First-principles data

Within r2SCAN+rVV10 with HSE06 band edges, the Sn self-interstitial (Sn_i) in chalcopyrite SnCdP2 (remark: further charges may be stable) is found to have a transition level ε(4+/2+) measured from the VBM of 0.16 eV and a transition level ε(4+/2+) measured down from the CBM of 1.04 eV.
Within r2SCAN with HSE06 band edges, a N antisite on the Zn site (N_Zn) in VZn2N3 (space group Cmc21) is found to have a transition level ε(3+/+) measured from the VBM of 0.82 eV and a transition level ε(3+/+) measured down from the CBM of 1.52 eV.